{"compound": "hydroxylated w-ZnO(10-10), 3.0 OH_t + 3.0 OH_b + 3.0 H2O per nm²", "system": "N atom (in C9H24HfN3; bonded to 2 C and Hf; one of 3 alike) of the adsorbed product of the step O-H* + Hf(NEtMe)4 → O-Hf(NEtMe)3* + HNEtMe, coverage 0.75 per nm²", "method": "r²SCAN on r²SCAN+rVV10 geometries", "remark": "the product may have lower forms", "ground-state partial charge on N from Bader analysis [e]": -1.28, "atoms-in-molecules (AIM) charge on N with the core vacancy present and its charge counted [e]": -1.19, "adsorbate Bader electron gain in the core-hole state (overstates charge transfer)": 0.12, "difference between the highest and lowest initial-state N 1s shifts of like atoms [eV]": 0.43}